Simulation summary

Calculations on a substitutional vanadium impurity at the Si site next to a substitutional Mg impurity at the Si site in 4H-SiC (4H polytype, charge +1, spin 1, on the hexagonal site of Si and the quasi-cubic site of Si, about Cs symmetry, nucleus: C with 3 Si at 1.85 to 1.86 Å and 1 Mg at 2.16 Å, 3.41 Å from the atom with the most spin) with r2SCAN on HSE06 geometries (remark: in a test radical the isotropic part was over 25% off the all-electron value) yield an isotropic ¹³C hyperfine coupling a of 26.4 MHz and an axial ¹³C hyperfine coupling b (A∥ = a + 2b) of 15.3 MHz.

With transition-state theory on ωB97M-V//r2SCAN+rVV10 with a CCSD(T) cluster correction, we obtain for the reaction Ga(CH3)3(g) + H* → Ga(CH3)2* + CH4(g) (exchange with a surface group; the two bonds swap partners) at a surface Ge atom on H-covered Ge(110) (1.36 nm² cell) (remark: not checked against measurements) a log10 of the rate of crossing the barrier in s⁻¹ (from the gas at 1 Torr, per free site, 300 °C) of -8.3, a log10 of the rate of crossing the barrier in s⁻¹ (from the gas at 1 Torr, per free site, 400 °C) of -7.0, a log10 of the rate of crossing the barrier in s⁻¹ (from the gas at 1 Torr, per free site, 500 °C) of -6.1, a log10 of the rate constant of crossing the barrier in s⁻¹ (from the adsorbed state, 300 °C) of 0.4, a log10 of the rate constant of crossing the barrier in s⁻¹ (from the adsorbed state, 400 °C) of 2.1 and a log10 of the rate constant of crossing the barrier in s⁻¹ (from the adsorbed state, 500 °C) of 3.4.